First-principles data

1. (001) Zr2N surface in P4_2/mnm, 6.6 Å thick layer: r2SCAN+rVV10 (remark: doubtful: it includes the strain energy of another functional's geometry) E_surf 2.58 J m⁻²